| crystal | symmetry | case | method | density of states N(E) averaged over approximately EF ± 0.4 eV [states/eV per atom] |
|---|---|---|---|---|
| GeSi₆C | Pm, no. 6 | Sb_{Ge} defect, site fraction 1/4 | GGA-PBEsol | 0.153 |
| LiC6 | P6/mmm | - | r²SCAN | 0.156 |